Computed values

When Zr on Hf's site in monoclinic HfO2 [P21/c] (neutral) is calculated with r2SCAN, the distance from Zr to O (the 7th nearest O) is 2.25 Å and the stretching force constant between Zr and O (the 7th nearest O) is 0.4 eV/Å².